Calculated properties

With DFT-PBEsol, we obtain for a (001)-oriented surface of CaHf3S6 in C2/m a surface energy of 0.49 J/m2.
With r2SCAN+U, we obtain for MnPdPt2O6 in P2/m a bulk modulus of 176 GPa.
With DFT (r2SCAN), we obtain for a (130)-oriented surface of SrRu2Rh2B4 in P-4 a surface energy of 1.93 J/m2.
With DFT (r2SCAN), we obtain for a (10-17)-oriented surface of Fe4CoGe2 in R-3m a surface energy of 1.56 J/m2.
With r2SCAN+rVV10, we obtain for Bi2Ge3Te6 in Cm a density of 6.93 g/cm³ and a cohesive energy of 3.07 eV/atom. Measurements on Bi2Ge3Te6 (hexagonal, R-3m) find a density of 7.15 g/cm³ (experimental density).
Calculations on a (30-31)-oriented surface of VPd3 in P63/mmc with DFT (r2SCAN) yield a work function of 4.64 eV.
With DFT (r2SCAN), we obtain for Lu2O2(O2) in Fmmm a magnetic moment of 0.00 μB/atom.
Calculations on RaHfSe3 in P63/mmc with hybrid DFT (HSE06) yield a calculated least direct gap of 0.37 eV and a calculated band gap with spin-orbit coupling of 0.27 eV.